Within DFT-r2SCAN, orthorhombic Ba$_3$Al$_2$F$_{12}$ (Pnnm, no. 58) is found to have an electron DOS effective mass of 0.49 m0, a conduction band effective density of states N$_c$ at 300 K of 8.7e+18 per cm³, an energy separation to the next conduction band of 0.53 eV, a m$_h$* of 36 m0, a density of states effective mass of holes of 16 m0 and an effective valence band density of states (300 K) of 1.6e+21 per cm³.
TlCuVCl5 (C2/c) was studied in r²SCAN+U+rVV10, where its electron DOS effective mass equals 4.7 m0, its conduction band effective density of states N$_c$ at 300 K equals 2.6e+20 per cm³, its CB1–CB2 separation within the CBM spin channel equals 0.00 eV, its energy distance to the bottom of the conduction band of opposite spin equals 1.77 eV, its m$_h$* equals 6.0 m0 and its density of states effective mass of holes equals 4.0 m0.
monoclinic CaNbF$_6$ (C2/m, no. 12) was studied in DFT-r2SCAN, where its electron DOS effective mass equals 5.1 m0, its conduction band effective density of states N$_c$ at 300 K equals 2.9e+20 per cm³, its CB1–CB2 separation within the CBM spin channel equals 0.00 eV, its energy distance to the bottom of the conduction band of opposite spin equals 0.45 eV, its m$_h$* equals 25 m0 and its density of states effective mass of holes equals 21 m0.
NH4B3O5 (C2/c) was studied in DFT-r2SCAN, where its electron DOS effective mass equals 0.63 m0, its conduction band effective density of states N$_c$ at 300 K equals 1.2e+19 per cm³, its energy separation to the next conduction band equals 1.23 eV, its m$_h$* equals 4.3 m0, its density of states effective mass of holes equals 5.0 m0 and its effective valence band density of states (300 K) equals 2.8e+20 per cm³.
Within r²SCAN+rVV10, monoclinic Sr$_6$Te$_3$Se$_2$S (C2/m, no. 12) is found to have an electron DOS effective mass of 0.94 m0, a conduction band effective density of states N$_c$ at 300 K of 2.3e+19 per cm³, an energy separation to the next conduction band of 0.54 eV, a m$_h$* of 0.71 m0, a density of states effective mass of holes of 1.1 m0 and an effective valence band density of states (300 K) of 2.8e+19 per cm³.
Within r²SCAN+rVV10, orthorhombic Ba$_2$ZnBiSb (Cmc2$_1$, no. 36) is found to have an electron DOS effective mass of 0.14 m0, a conduction band effective density of states N$_c$ at 300 K of 1.3e+18 per cm³, an energy separation to the next conduction band of 0.77 eV, a m$_h$* of 0.30 m0, a density of states effective mass of holes of 0.36 m0 and an effective valence band density of states (300 K) of 5.3e+18 per cm³.
Within r²SCAN+rVV10, C4H9ClN2 (C2/c) is found to have an electron DOS effective mass of 8.2 m0, a conduction band effective density of states N$_c$ at 300 K of 5.8e+20 per cm³, an energy separation to the next conduction band of 0.00 eV, a m$_h$* of 13 m0, a density of states effective mass of holes of 8.5 m0 and an effective valence band density of states (300 K) of 6.3e+20 per cm³.
Within r²SCAN+rVV10, monoclinic KBiHgS$_3$ (P2$_1$/m, no. 11) is found to have an electron DOS effective mass of 1.1 m0, a conduction band effective density of states N$_c$ at 300 K of 3e+19 per cm³, an energy separation to the next conduction band of 0.24 eV, a m$_h$* of 1.3 m0, a density of states effective mass of holes of 4.8 m0 and an effective valence band density of states (300 K) of 2.6e+20 per cm³.
monoclinic AuCr(SO$_4$)$_2$ (C2/m, no. 12) was studied in r²SCAN+U, where its electron DOS effective mass equals 9.2 m0, its conduction band effective density of states N$_c$ at 300 K equals 7e+20 per cm³, its CB1–CB2 separation within the CBM spin channel equals 0.02 eV, its m$_h$* equals 9.9 m0, its density of states effective mass of holes equals 13 m0 and its effective valence band density of states (300 K) equals 1.1e+21 per cm³.
Within r²SCAN+U+rVV10, triclinic Rb$_2$FeBr$_4$ (P$\bar{1}$, no. 2) is found to have an electron DOS effective mass of 23 m0, a conduction band effective density of states N$_c$ at 300 K of 2.7e+21 per cm³, a CB1–CB2 separation within the CBM spin channel of 0.00 eV, a m$_h$* of 49 m0, a density of states effective mass of holes of 16 m0 and an effective valence band density of states (300 K) of 1.6e+21 per cm³.
Within r²SCAN+rVV10, monoclinic TlCuAsBr$_6$ (C2, no. 5) is found to have an electron DOS effective mass of 3.7 m0, a conduction band effective density of states N$_c$ at 300 K of 1.8e+20 per cm³, a CB1–CB2 separation within the CBM spin channel of 1.81 eV, a m$_h$* of 1.6 m0, a density of states effective mass of holes of 2.6 m0 and an effective valence band density of states (300 K) of 1.1e+20 per cm³.
Within r²SCAN+rVV10, triclinic C$_{20}$H$_{24}$CdCl$_2$N$_8$ (P$\bar{1}$, no. 2) is found to have an electron DOS effective mass of 8.4 m0, a conduction band effective density of states N$_c$ at 300 K of 6.1e+20 per cm³, an energy separation to the next conduction band of 0.08 eV, a m$_h$* of 8.9 m0, a density of states effective mass of holes of 6.4 m0 and an effective valence band density of states (300 K) of 4.1e+20 per cm³.
Within r²SCAN+U+rVV10, KTl3V2Cl9 (C2/m) is found to have an electron DOS effective mass of 8.8 m0, a conduction band effective density of states N$_c$ at 300 K of 6.5e+20 per cm³, a CB1–CB2 separation within the CBM spin channel of 2.04 eV, a m$_h$* of 12 m0, a density of states effective mass of holes of 8.0 m0 and an effective valence band density of states (300 K) of 5.7e+20 per cm³.
Within DFT-r2SCAN, La2CrO2Se2 (P-1) is found to have an electron DOS effective mass of 2.2 m0, a conduction band effective density of states N$_c$ at 300 K of 8.4e+19 per cm³, a CB1–CB2 separation within the CBM spin channel of 0.36 eV, a m$_h$* of 2.8 m0, a density of states effective mass of holes of 4.5 m0 and an effective valence band density of states (300 K) of 2.4e+20 per cm³.
Within r²SCAN+rVV10, monoclinic NaSrTaS$_4$ (P2$_1$/m, no. 11) is found to have an electron DOS effective mass of 1.4 m0, a conduction band effective density of states N$_c$ at 300 K of 4.3e+19 per cm³, an energy separation to the next conduction band of 0.26 eV, a m$_h$* of 1.6 m0, a density of states effective mass of holes of 3.0 m0 and an effective valence band density of states (300 K) of 1.3e+20 per cm³.
Within DFT-r2SCAN, orthorhombic KLaSi(CN$_2$)$_4$ (P2$_1$2$_1$2, no. 18) is found to have an electron DOS effective mass of 8.3 m0, a conduction band effective density of states N$_c$ at 300 K of 5.9e+20 per cm³, an energy separation to the next conduction band of 0.00 eV, a m$_h$* of 4.1 m0, a density of states effective mass of holes of 4.5 m0 and an effective valence band density of states (300 K) of 2.4e+20 per cm³.
Within r²SCAN+U, triclinic Na$_2$CeNpBr$_8$ (P$\bar{1}$, no. 2) is found to have an electron DOS effective mass of 10 m0, a conduction band effective density of states N$_c$ at 300 K of 8e+20 per cm³, a CB1–CB2 separation within the CBM spin channel of 0.00 eV, an energy distance to the bottom of the conduction band of opposite spin of 0.87 eV, a m$_h$* of 27 m0 and a density of states effective mass of holes of 7.9 m0.
Within DFT-r2SCAN, monoclinic Na$_2$CuMgF$_6$ (P2$_1$/c, no. 14) is found to have an electron DOS effective mass of 4.3 m0, a conduction band effective density of states N$_c$ at 300 K of 2.3e+20 per cm³, a CB1–CB2 separation within the CBM spin channel of 0.00 eV, an energy distance to the bottom of the conduction band of opposite spin of 3.48 eV, a m$_h$* of 24 m0 and a density of states effective mass of holes of 18 m0.
orthorhombic Li$_7$Ba$_2$CuN$_4$ (Imm2, no. 44) was studied in DFT-r2SCAN, where its electron DOS effective mass equals 1.6 m0, its conduction band effective density of states N$_c$ at 300 K equals 4.9e+19 per cm³, its energy separation to the next conduction band equals 0.01 eV, its m$_h$* equals 1.6 m0, its density of states effective mass of holes equals 4.6 m0 and its effective valence band density of states (300 K) equals 2.5e+20 per cm³.
Within r²SCAN+U, rhombohedral NiTi$_4$(PO$_4$)$_6$ (R$\bar{3}$, no. 148) is found to have an electron DOS effective mass of 15 m0, a conduction band effective density of states N$_c$ at 300 K of 1.5e+21 per cm³, a CB1–CB2 separation within the CBM spin channel of 0.00 eV, an energy distance to the bottom of the conduction band of opposite spin of 0.00 eV, a m$_h$* of 2.2 m0 and a density of states effective mass of holes of 2.5 m0.
monoclinic La$_3$PO$_3$ (C2/m, no. 12) was studied in DFT-r2SCAN, where its electron DOS effective mass equals 1.0 m0, its conduction band effective density of states N$_c$ at 300 K equals 2.6e+19 per cm³, its energy separation to the next conduction band equals 0.04 eV, its m$_h$* equals 0.61 m0, its density of states effective mass of holes equals 2.1 m0 and its effective valence band density of states (300 K) equals 7.8e+19 per cm³.
Within r²SCAN+rVV10, monoclinic Sn$_2$P$_2$Se$_6$ (Pc, no. 7) is found to have an electron DOS effective mass of 1.5 m0, a conduction band effective density of states N$_c$ at 300 K of 4.6e+19 per cm³, an energy separation to the next conduction band of 0.19 eV, a m$_h$* of 0.86 m0, a density of states effective mass of holes of 1.8 m0 and an effective valence band density of states (300 K) of 6.2e+19 per cm³.
Within r²SCAN+rVV10, orthorhombic Rb$_4$OF$_2$ (Pbam, no. 55) is found to have an electron DOS effective mass of 0.45 m0, a conduction band effective density of states N$_c$ at 300 K of 7.7e+18 per cm³, an energy separation to the next conduction band of 0.81 eV, a m$_h$* of 8.3 m0, a density of states effective mass of holes of 12 m0 and an effective valence band density of states (300 K) of 1e+21 per cm³.
Within DFT-r2SCAN, monoclinic BaV$_2$TeO$_8$ (C2/m, no. 12) is found to have an electron DOS effective mass of 1.4 m0, a conduction band effective density of states N$_c$ at 300 K of 4.4e+19 per cm³, an energy separation to the next conduction band of 0.40 eV, a m$_h$* of 3.1 m0, a density of states effective mass of holes of 3.2 m0 and an effective valence band density of states (300 K) of 1.4e+20 per cm³.